Simulation summary

cleavage of the Mo(CO)4–PH3 bond in gas-phase Mo(CO)4(PH3) | PBE0-D3(BJ)//ωB97X-D3(BJ) (remark: not checked against measurements) | bond dissociation energy at 0 K: 1.40 eV
H atom loss from gaseous InH2F to form InHF | ωB97M-V//ωB97X-D3(BJ) (remark: not checked against measurements) | bond dissociation energy at 0 K: 2.96 eV
gas-phase dissociation TiCl2(OMe)2 → TiCl2(OMe) + OCH3 | ωB97M-V//ωB97X-D3(BJ) (remark: not checked against measurements) | bond dissociation energy at 0 K: 3.78 eV
the gas-phase dissociation GeF(NH2)3 → GeF(NH2)2 + NH2 | CCSD(T)//ωB97X-D3(BJ) (remark: not checked against measurements) | bond dissociation energy at 0 K: 3.89 eV